| Formula | System | Functional | Remark | Result |
|---|---|---|---|---|
| V_Al defect in the interface region of Al2O3 on Al0.25Ga0.75N(0001) | 3.4 Å into the Al0.25Ga0.75N from interface 1 (Ga-face (0001) Al0.25Ga0.75N against Al2O3), site bonded to 4 N | TASK | one site in one model; the defect moves or rebonds away from this site; a broken-symmetry spin state; the same calculation in HSE06 missed its lab check | trap energy E_T − E_V for the +3/+1 transition, with respect to the Al0.25Ga0.75N valence band 0.29 eV |
| •N≡Ga3 dangling bond with an added F, near the interface of SiO2 on polar-face Al0.25Ga0.75N | distance from interface 2 1.1 Å, within Al0.25Ga0.75N, (000-1) N-face in contact with SiO2 | HISS | one site in one model; a lower structure may be missing; the passivant also bonds to other atoms; a nearby site is lower; a lower state of another sort isn't counted; the same calculation in HSE06 missed its lab check | trap energy E_T − E_V for the +1/0 transition, with respect to the Al0.25Ga0.75N valence band 0.10 eV |
| interfacial N dangling bond backed by two Si and one Ga, with F added, in Si3N4 on the polar faces of Al0.25Ga0.75N | 1.3 Å into amorphous Si3N4 from interface 1 (metal-polar Al0.25Ga0.75N(0001)/Si3N4) | TASK | one site in one model; a lower structure may be missing; the passivant doesn't stay bonded at the defect; the defect moves or rebonds away from this site; the same calculation in HSE06 missed its lab check | trap energy E_T − E_V for the -1/-2 transition, with respect to the Al0.25Ga0.75N valence band 1.13 eV |